First-principles data

We ran rev-vdW-DF2 on the band of the scissor of BH2 bonded to Si (one mode per cell) at the reacting site after the step BH3(g) → BH2* + H* (at an adatom and the nearest rest atom (bare Si and bare Si)) on clean Si(111)-2×2 with adatoms (1.5 nm² cell) (remark: not checked against measurements; the product may have lower forms) and found that its IR intensity per cell with the field normal to the surface is 5.3 km/mol.

When the band of the antisymmetric deformation of CH3 bonded to N (mixed with the antisymmetric deformation of CH3 bonded to C; scissor of CH2 bonded to C and N; the higher in wavenumber of 2 such; 4 modes per cell) at the reacting site after the step Ge-H* + Hf(NEtMe)4 → Ge-Hf(NEtMe)3* + HNEtMe on H-passivated Ge(100)-2×1 surface made up of H–Ge–Ge–H dimers (simulation cell of 1.3 nm²) is calculated with rev-vdW-DF2 (remark: not checked against measurements; the product may have lower forms), the IR intensity per cell with the field normal to the surface is 3.8 km/mol.

We ran r2SCAN+rVV10 on the band of the torsion of OH bonded to Si (one mode per cell) at the reacting site after the step O-H* + Si(nPr)(OMe)3 → O-Si(nPr)(OMe)2* + MeOH on SiO₂ (amorphous, surface OH: 4.1 nm⁻²) (simulation cell of 1.5 nm²) (remark: not checked against measurements; one small patch, and a learned potential made the glass; the product may have lower forms; less sure, as it couples to atoms that were held) and found that its IR intensity per cell with the field normal to the surface is 0.0 km/mol.

When the band of the bend of NH bonded to two Si (the higher in wavenumber of 2 such; 2 modes per cell) at the reacting site before the step N-H* + MoCl5 → N-MoCl4* + HCl on (0001) surface of β-Si₃N₄ bearing 6.0 NH₂ and 6.0 NH per square nanometer (simulation cell of 1.5 nm²) is calculated with r2SCAN+rVV10 (remark: not checked against measurements), the IR intensity per cell with the field normal to the surface is 24 km/mol.